Task: estimate the HISS result for Si on the Y site in cubic Y2O3 (6-fold O-coordinated Y site, mean distance 2.28 Å, total magnetic moment 1 μB for q = 0 and 0 μB for q = -1, metastable configuration for q = 0) (remark: it has rearranged away from the named sites; one charge is never the lowest (negative U); such values missed their lab check).
Answer: E_rel (q = 0, from the q = -1 geometry) 1.56 eV, HR factor, q = 0, starting at the q = -1 geometry 34, ħΩ (charge 0, 0/-1 configuration coordinate) 42 meV, E_rel (q = -1, from the q = 0 geometry) 1.57 eV, HR factor, q = -1, starting at the q = 0 geometry 32 and ħΩ (charge -1, 0/-1 configuration coordinate) 45 meV

Task: estimate the hybrid DFT (HSE06) result for Se on the N site in InAl7N8 in Cm (atomically ordered alloy, substitution at the 2a Wyckoff site, 4 neighbouring Al atoms, average site–Al distance 1.94 Å, atoms exchanged with the pure elements) (remark: not checked against measurements).
Answer: ΔHf (EF = E_VBM + Eg/2) 1.81 eV, thermodynamically stable charge state at EF = E_VBM + Eg/2 1 e and formation energy (charge +1, Fermi level at VBM) -0.46 eV

Task: estimate the DFT (PBEsol) result for Be diffusion along the coincidence interface of Rh(111) with Ti-terminated TiN(111) (matched at 16:13 surface cells, rotated by 13.9°, TiN strained by -0.4% and -0.4%) (remark: the same calculation in r2SCAN missed its lab check; an idealized interface).
Answer: migration activation energy Em of interstitial(cy) Be parallel to [-101] 1.65 eV and migration activation energy Em of interstitial(cy) Be parallel to [1-21] 1.65 eV

Task: estimate the hybrid DFT (HSE06) result for interstitial O next to interstitial O in hexagonal La2O3 in P-3m1 (charge -1, spin 1/2, about C1 symmetry, nucleus: O with 6 O at 2.41 to 2.65 Å and 6 La at 2.53 to 2.72 Å, part of the defect and with the most spin) (remark: this charge is never the stable one).
Answer: ¹⁷O HFC principal value Aii (lowest in magnitude) 74.1 MHz, intermediate-magnitude principal value of the ¹⁷O hyperfine tensor 75.2 MHz, ¹⁷O A-tensor eigenvalue of largest magnitude -272 MHz and core contribution to the ¹⁷O Fermi contact term 100 MHz

Task: estimate the ωB97M-V/SMD//B3LYP-D4 with no outer waters result for aqueous [TeO(C3H2O4)(OH)4]²⁻ (octahedral, singlet, ligand bound by 1 carboxyl O; ligand, in any protonation state: malonate).
Answer: IAO charge on Te 2.77 e, IAO partial charge summed over the malonate ligand -1.50 e, IAO-derived charge on the oxo (=O) ligand -1.16 e, mean IAO charge of the hydroxo ligands -0.53 e and IAO charge on the most positive H 0.406 e

Task: estimate the RPBE ΔSCF on r2SCAN+rVV10 geometries result for a C atom (in C13H17HfO; bonded to 3 C and Hf; one of 2 alike) of reacted Hf(MeCp)2Me(OMe) (split into C13H17HfO (on O) and CH3 (on Ru)) on Ru(0001), with a quarter layer of O in hcp hollows (2×2) (coverage 0.57 per nm²) (remark: not checked against measurements; other products may be lower).
Answer: core-level C 1s binding-energy shift (relative to C bonded to 3 C and Hf in gaseous Hf(MeCp)2Me(OMe), after adding the adsorbate-free surface's work function) -0.16 eV

Task: estimate the DFT (r2SCAN) result for Nb on the Si site in Ti3SiC2 in P63/mmc.
Answer: QTAIM atomic charge q(Nb) -0.09 e, local magnetic moment on Nb 0.08 μ_B, trace of the relaxation volume tensor 5.5 Å^3, shortest niobium-titanium distance 2.75 Å and shortest niobium-silicon distance 2.91 Å

Q: What does LAK on r2SCAN geometries give for an O atom (bonded to 2 In and 1 Ga; 2.67 Å from the defect) at interstitial H (charge -1; as H on metal; nearest metals In at 1.8 Å, Ga at 2.1 Å, In at 2.7 Å, In at 2.9 Å and In at 3.3 Å) in amorphous In-Ga oxide (In:Ga = 3:1) (remark: such values missed their lab check; a learned potential made the glass; usually not the lowest form at this charge)?
A: The ¹⁷O NMR quadrupolar coupling parameter C_Q is 4.48 MHz.

Q: What does DD-PBE0 on HSE06 geometries give for Sc on the Si site adjacent to B on the C site in 4H-SiC (4H polytype, charge -1, spin 1/2, on the hexagonal site of C and the quasi-cubic site of Si, about Cs symmetry, nucleus: Si with 4 C at 1.88 to 1.89 Å, 3.28 Å from the atom with the most spin) (remark: the isotropic part lacks core polarization)?
A: The ²⁹Si a_iso is -14.6 MHz and the anisotropic ²⁹Si hyperfine constant b (A∥ = a + 2b) is -0.75 MHz.

Q: What does HSE06+D3(BJ) give for a complex of one sulfur vacancy and 2 fluorine atoms near the interface of amorphous Al2O3 on single-layer MoS2 (interface 1, 1.5 Å deep in the monolayer MoS2) (remark: one site in one model; shallow levels aren't counted; includes a wider rearrangement of the stack; its depth differs with its charge)?
A: The stable charge state with the Fermi level at the VBM of monolayer MoS2 is 0.00 e and the equilibrium charge state (EF at the 1L-MoS2 CBM) is -2 e.

Q: What does RPBE//r2SCAN+rVV10 give for the reaction B2H6 → H* + B2H5* (dissociative adsorption) on bare TiN(100) (1.16 nm² cell) (remark: not checked against measurements)?
A: The adsorption energy of the reactant before it reacts (negative values mean binding) is 0.21 eV and the reaction energy with the separated reactants as the zero of energy, to the product is 1.38 eV.

Q: What does DFT (r2SCAN) give for a Zn atom (neighbours O at 1.91, 1.95, 1.98 and 2.02 Å; nearest metal Zn at 2.66 Å; 3.19 Å from the defect) at an O vacancy (charge +2; the missing O was bonded to 2 In and 2 Zn; nearest metals In at 2.2 Å, Zn at 2.2 Å, In at 2.4 Å, Zn at 2.5 Å and Zn at 3.2 Å) in amorphous ternary oxide containing indium and zinc in a mole ratio of 1 to 5 (remark: not checked against measurements; a learned potential made the glass; the structure isn't a minimum in HSE06; without the cell's charged background, about 0.2 eV higher per unit of positive charge; with the core hole its sign may differ)?
A: The initial-state Zn 1s core-level binding energy shift relative to the Zn average in the defect-free film is 0.18 eV and the initial-state zinc 1s core-electron binding energy minus that of the same atom without the defect is 0.66 eV.

Task: estimate the r2SCAN+rVV10 result for a slab model of the monoclinic Hf0.5Zr0.5O2 (001) surface (P21/c, free-standing, 6 cation layers) (Hf and Zr in alternate planes, 2×1 cell, bare, doped with 1 Ge for Hf per 53 Å² cell, dopants in the middle layers) (remark: not checked against measurements; the k-mesh can miss a band edge).
Answer: E_vac − E_VBM at the face with the higher vacuum level before doping 8.00 eV, ionisation energy at the face with the lower vacuum level before doping 7.34 eV, EA of the face with the higher vacuum level before doping 4.02 eV, EA, face with the lower undoped vacuum level 3.35 eV and calculated Eg (counting any surface states) 3.99 eV

Q: What does r2SCAN+rVV10 give for the ligand transfer F* + HBr → Br* + HF, which hands Br to a top Sn atom (originally bonded to 5 O and 1 F) on rutile-structured SnO2(110) after surface fluorination to 9.3 F/nm² (simulation cell with a 1.29 nm² cross-section parallel to the surface) (remark: sensitive to the slab's thickness)?
A: The zero-point correction to the activation barrier from the adsorbed state is -0.02 eV, the zero-point vibrational energy correction to the TS energy, with separated reactants as the zero of energy is 0.01 eV, the ΔZPE of adsorption before reaction is 0.03 eV and the difference in zero-point vibrational energy between the separated products and the separated reactants is 0.05 eV.

Task: estimate the LAK with a full core hole on r2SCAN geometries result for a hydroxyl's O at interstitial H (charge +1) in amorphous In-Ga-Zn oxide (In:Ga:Zn = 2:1:2) (remark: such values missed their lab check; a learned potential made the glass; some sites aren't minima in HSE06; some sites include a lasting rearrangement of the glass).
Answer: site-averaged O K-edge XANES onset energy (28 sites, 0.25 Mb cross-section criterion, 1 eV broadening, energy scale aligned with the measured ZnO peak) 533.45 eV, lowest O K-edge XAS onset energy among 28 sites (at a cross section of 0.25 Mb, broadened by 1 eV, aligned to the experimental ZnO peak) 532.50 eV, maximum O K-edge absorption onset over 28 sites (cross-section threshold 0.25 Mb, 1 eV broadening, calibrated to the measured ZnO peak) 534.50 eV, 1σ width of the distribution of O K-edge absorption onset energies over 28 sites 0.48 eV, O K-edge onset for O bonded to 2 In (σ = 0.25 Mb, 1 eV broadening, calibrated to expt. ZnO peak, avg. of 4 sites) 532.85 eV and onset energy of oxygen K-shell absorption (0.25 Mb crossing, 1 eV spectral broadening, calibrated with the measured ZnO peak, average of the 3 atoms with bonds to 2 In and 1 Ga) 533.32 eV

Task: estimate the r2SCAN+rVV10 result for the band of the O-H stretch of hydrogen-bonded OH bonded to Ga and In (one mode per cell) at the reacting site before the step O-H* + O-SiH2(NHtBu)* → (O)2SiH2* + tBuNH2 (earlier: SiH2(NHtBu)2 binds at O-H and loses NHtBu as tBuNH2) on OH-terminated amorphous InGaZnO4 (6.9 OH nm⁻²) (cell covering 1.2 square nanometres) (remark: such values missed their lab check in r2SCAN+rVV10; one small patch, and a learned potential made the glass; rough for a hydrogen-bonded group).
Answer: band position with Morse anharmonic correction 2923 cm⁻¹

Q: What does HSE06+rVV10 on r2SCAN+rVV10 geometries give for one rhenium atom on an unsupported 1T-phase SnS2 monolayer with one sulfur vacancy on the upper side (remark: the same calculation in r2SCAN+rVV10 missed its lab check)?
A: The saddle-point energy for passing through, measured from the free-atom limit is -3.96 eV and the ETS for penetration vs. adatom on the pristine sheet is 0.06 eV.

Task: estimate the hybrid DFT (HSE06) result for an O vacancy with added H and OH near the interface of nitrided SiO2 on the polar faces of 4H-SiC (0.9 Å inside the nitrided a-SiO2 layer from interface 1, the (0001) Si face of 4H-SiC) (remark: one site in one model).
Answer: net spin polarization N↑ − N↓ in charge state 0 0.00 μ_B

Q: What does ωB97M-V/C-PCM//B3LYP-D4 with no outer waters and a literature proton hydration energy give for the [WF4(OH)(H2O)]/[WF4(OH)(H2O)]⁻ couple in aqueous solution (remark: the same calculation in ωB97M-V/SMD missed its lab check)?
A: The standard electrode potential relative to the standard hydrogen electrode (SHE) is -0.18 V.

Q: What does RPBE//r2SCAN+rVV10 give for the reaction O-H* + O-AlMe(OiPr)* → (O)2Al(OiPr)* + CH4 (later ligand exchange; following O-H* + AlMe2(OiPr) → O-AlMe(OiPr)* + CH4; the grafted Al is bonded to one O and one OH of the surface) on hydroxylated α-Al2O3 substrate, (0001) face, bridging OH site density 15.3 nm⁻² (cell cross-section 1.37 nm² parallel to the surface) (remark: not checked against measurements)?
A: The energy change of reaction to the separated products at the most favorable site identified is -1.59 eV.

Q: What does r2SCAN+rVV10//rev-vdW-DF2 give for cyclo[CH(SiI3)CHCHCHCH](ads) → Cp(ads) + SiI3(ads) on NiSi(010) with Ni/Si termination (b < a < c setting) (remark: not checked against measurements; an adsorbate has partly split)?
A: The reaction energy with each species adsorbed separately is -1.12 eV.

Task: estimate the DFT (r2SCAN) result for nitrogen vacancy (V_N) in the vicinity of the SiO2/GaN(1-100) interface (in GaN, 1.7 Å from interface 1, bonded to 4 Ga atoms) (remark: one site in one model; shallow levels aren't counted; the defect moves or rebonds away from this site).
Answer: defect charge q stable over the whole GaN bandgap 1 e

Task: estimate the PBEsol on HSE06 geometries result for N on the O site adjacent to Al on the Si site in hafnon (HfSiO4) (charge +1, spin 1/2, about C1 symmetry, nucleus: Si with 4 O at 1.60 to 1.75 Å, 2.55 Å from the atom with the most spin) (remark: this charge is never the stable one).
Answer: N↑ − N↓ in the atom's Voronoi cell 0.011 electrons

Q: What does RPBE//rev-vdW-DF2 give for AlF3 adsorbed on the Al-terminated Al3Ta(110) surface pre-covered by 8.6 C nm⁻² (1.4 nm² of surface per periodic cell) (remark: the same calculation in rev-vdW-DF2 missed its lab check on clean surfaces; the surface itself rearranges; the layer rearranges into a lower form than its reference; the layer has a lower arrangement that the search missed; may include a further rebuilding of the surface)?
A: The adsorption energy (negative values indicate binding) is -2.28 eV.

Q: What does harmonic transition-state theory on RPBE//rev-vdW-DF2 give for the reaction CoH(PF3)2* → CoH(PF3)* + PF3* on Co/Si-terminated CoSi2(110)?
A: The log₁₀ of the forward rate constant kf (s⁻¹) at 200 °C is 4.7, the log₁₀ of the forward rate constant kf (s⁻¹) at 300 °C is 6.2, the log₁₀ of the forward rate constant kf (s⁻¹) at 400 °C is 7.2 and the log10 of the reverse rate coefficient in s⁻¹ per surface site at 300 °C, for unit coverages of the reacting species is -1.5.

Q: What does DD-r2SCAN give for Tc on the Ge site in tetragonal GeO2 (lowest-energy structure taken separately for each charge) (remark: not checked against measurements)?
A: The defect relaxation volume in charge state +1 at EF = E_VBM is 4.7 Å^3 and the ΔV_rel (q = +1, EF = EC) is 13.0 Å^3.

Q: What does r2SCAN-D4//ωB97X-D3(BJ) give for the reactant complex of the gas-phase protolysis Ru(acac)2(CO)2 + N2H4 → Ru(NH2NH)(acac)(CO)2 + Hacac (singlet; Hacac: acetylacetone (enol), acac: acetylacetonate) (remark: not checked against measurements)?
A: The enthalpy change from the free reactants at 298 K is -33.8 kJ/mol.

Task: estimate the G0W0@ωB97X-D3(BJ)//ωB97X-D3(BJ) result for gaseous OsF4 (name: osmium tetrafluoride) (remark: not checked against measurements; a ground state's spin is unsure).
Answer: EB of occupied level 19 (numbered from the HOMO, degenerate levels grouped) 37.3 eV

Q: What does ωB97M-V/SMD//B3LYP-D4 give for aqueous-phase scission of the aluminum–oxygen bond in Al(OH)F(H2O)-OAl(OH)2(H2O) (a molecular model for Al2O3) by the HF2⁻ ion (with 3 extra explicit water molecules and 1 M etchant, route where the new group first attaches to the metal) (remark: this method missed its lab check; includes the metal's uptake of water; the metal may hold too few waters; forms with a further bridge, which can be much lower, were left out)?
A: The ΔGRC relative to isolated reactants (T = 25 °C) is -27.9 kJ/mol and the G(TS1) − G(separated reactants) for Al–F formation at 25 °C is -5.0 kJ/mol.

Task: estimate the PBEsol ΔSCF on r2SCAN+rVV10 geometries result for an O atom (bonded to C, and to Si of the surface) of intact adsorbed HCOOH on bare Si0.5Ge0.5(100), with buckled dimers (p(2×2)) (coverage 0.82 per nm²) (remark: one random arrangement of the alloy; less sure, as electrons probably drifted into a level that the hole pulls down).
Answer: O 1s core ionization energy (relative to the vacuum level of the surface with no adsorbate, calibrated using one experimental peak) 538.63 eV

Q: What does r2SCAN+rVV10 give for the reaction Si-O + H2 → Si-H + H-O of one molecule with one Si-O bond in amorphous SiO_x (x = 1.75) in a supercell of composition Si40O70 (site-averaged over 3 representative bonds) (remark: barely checked against measurements; the glass is a bond-switching model; probably about 0.2 eV too low, to judge by coupled cluster on molecules)?
A: The E(TS) − E(free molecule) − E(empty glass) is 2.76 eV and the barrier to reaction from the molecule's energetically most favourable state beside the bond is 2.70 eV.

Task: estimate the r2SCAN ΔSCF on r2SCAN+rVV10 geometries result for an F atom (bonded to Ta; F-Ta 1.87 Å; one of 4 alike) of intact adsorbed TaF5 on Si(100)-(2×1), with one H on each dimer atom (coverage 0.85 per nm²) (remark: not checked against measurements; less sure, as electrons probably drifted into a level that the hole pulls down).
Answer: F 1s chemical shift referenced to gas-phase TaF5, mean of 5 F bonded to Ta -2.50 eV and ΔEFS(F 1s) relative to the mean over 5 F atoms bonded to Ta in gaseous TaF5 -1.65 eV